Simulation summary

- Li3Mn3VS8 (R-3m): r²SCAN net magnetization 0.87 μ_B/atom
- FeGa$_5$ (I4/mcm, no. 140): r²SCAN net magnetization 0.27 μ_B/atom
- Co4Pd2Pt (Cmmm): r²SCAN net magnetization 1.24 μ_B/atom
- KRe$_7$O$_{17}$(PO$_4$)$_2$ (Cm, no. 8): r²SCAN net magnetization 0.00 μ_B/atom
- HfNbNi$_{14}$ (P4/mmm, no. 123): r²SCAN net magnetization 0.35 μ_B/atom
- V3Rh2Pt (P4/mmm): r²SCAN net magnetization 0.00 μ_B/atom
- La$_4$Co$_2$In$_5$ (P2/m, no. 10): r²SCAN net magnetization 0.13 μ_B/atom
- K$_2$ReBr$_5$Cl (I4mm, no. 107): r²SCAN+rVV10 net magnetization 0.00 μ_B/atom